{"formula": "ZrCu3", "sg": "P63/mmc", "case": "(0001) surface, 8.4 Å film", "xc": "GAM", "mean density of states in a window of roughly ±0.2 eV centred on EF [states/eV per atom]": 0.863}
{"formula": "CaGe2O5", "sg": "Pbam", "case": "Au substituting for Ca, 1 in 4", "xc": "r2SCAN+D3(BJ)", "substitution energy [eV]": 9.4}